Calculated properties

- Tl2MgO2Cl4 (C2/m): r2SCAN+rVV10 D_calc 5.46 g/cm^3, cohesion energy 3.31 eV/atom
- Ba2Pd (Fm-3m): r2SCAN+rVV10 enthalpy of formation -0.40 eV/atom
- P-doped ZnTe (10^17.65 cm⁻³) grown at 450 °C with an anion share of 0.31: HSE (33% exact exchange) defect and phase energies in mass action supersaturation Δμ -0.0678 eV
- H|Si1Ge2|Br at +1% strain with 12.5×10¹² holes per cm²: VASP (PBE, rigid bands) band gap change due to the Stark effect -90 meV
- CuI doped to 10^15.5 cm⁻³ with sulfur and grown at 350 °C in 10^0 bar of hydrogen with the anion chemical potential a fraction 0.4 of the way from the anion-poor to the anion-rich limit: HSE (33% exact exchange) defect energies in mass action (remark: hydrogen from H2 or its compound with the anion, whichever gives it the lower chemical potential) log₁₀ of the hole density in cm⁻³ 18.46, base-10 logarithm of the compensating charge per cubic centimeter 15.16, base-10 logarithm of the equilibrium solubility in cm⁻³ 19.55, supersaturation Δμ -0.539 eV
- Si-polar 3C-SiC(111) surface with 2/3 ML of Br and 1/3 ML of Cl at a strain of −2.5%: VASP (PBE) (remark: counted from the hydrogen-terminated face) Δ(surface stress) -10.7 N/m
- Zr3Co3SnBi2 (I-4m2): r²SCAN computed electronic band gap 0.00 eV
- Si: the Si(001) surface with 1 B, 1 Cl and 3 H added, and 1 Si removed, structure c5c66f: our DFT code (PBEsol) E_rel (start = 0) -3.10 eV
- MgNb4Sn2Si (I4/mcm), He interstitial: r²SCAN E_bind (single He interstitial) -2.72 eV, excess volume of the cell with one added He atom over the pristine cell 7.8 Å³, Δμ_tot of the cell upon incorporation of a single He atom 0.00 Bohr magnetons
- Al Σ5(310) with N and Ni: our DFT code (PBE) grain-boundary energy γ_GB -0.067 J/m^2, interfacial separation energy 1.90 J/m^2, grain boundary segregation energy -0.446 eV per solute
- EuNiSi2 (Cmcm): r²SCAN enthalpy of formation -0.70 eV/atom
- LiLa2Ru (331) (Fm-3m): r2SCAN+rVV10 work function φ 2.68 eV